crystal  space group  method  a-axis length [Å]  b lattice parameter [Å]  c-axis lattice parameter [Å]
ordered Mg0.2Cd0.8S  Cm  r²SCAN  7.150  4.128  17.02